Simulation summary

| Formula | System | Functional | DOS near EF (about ±0.4 eV) [states/eV per atom] |
|---|---|---|---|
| antiperovskite InSc3N | C substitutional on N (C_N), 1 out of 8 | optB88-vdW | 0.450 |